Computed values

Formula, Space group, Case, Functional, Remark, Result
MgZnSSe, "R3m, rhombohedral", at 1 GPa, r²SCAN, without LO-TO splitting, highest zone-center phonon frequency 395 cm-1
Ti₂RuCu, "Fm3̄m, cubic", -, PBEsol, -, formation energy -0.37 eV/atom
Cs2PdTe2, Immm, -, r²SCAN, -, calculated band gap 1.00 eV
Cs₂PbSe₂O₈, "R3̄m, rhombohedral", -, r²SCAN, -, calculated band gap 4.20 eV
hexagonal Sc₃In, "P6₃/mmc, hexagonal", -, HISS, -, density of states within about 0.2 eV of the Fermi level 1.115 states/eV per atom
Mg₄LiAg₂, "R3̄m, rhombohedral", -, PBEsol, -, lowest optical phonon at the zone centre (negative if imaginary) 63.82 cm⁻¹; resistivity from phonons at 300 K (in the basal plane) 5.905 μΩ cm; resistivity from phonons at 300 K (along c) 11.81 μΩ cm; electron-phonon coupling constant λ 0.268; electrons' mean free path at 300 K 18.33 nm
Pd2Ni4ZnCd5, I4/mmm, -, HSE06, -, volume 15.1 Å³/atom
CsCdAs, "P4/nmm, tetragonal", -, PBEsol, -, volume 30.6 Å³/atom
PdAgAl2, P4/mmm, -, v2-sregTM, -, density of states within about 0.2 eV of the Fermi level 0.218 states/eV per atom; mean Fermi velocity 11.37 10⁵ m/s
MgZn2O3, P3m1, -, optB88-vdW, -, volume 12.2 Å³/atom
K₅CuO₂Te, "P4/mmm, tetragonal", -, HSE06, -, calculated smallest direct gap 2.595 eV
YAgSe₂, "P4̄2₁m, tetragonal", -, SCAN+rVV10, -, hole mass (harmonic mean over directions) 0.534 m_e